rev-vdW-DF2 predicts that rhombohedral Y13PbAs7Sb7 in R3 has a density of states N(E) averaged over approximately EF ± 0.4 eV of 0.237 states/eV per atom.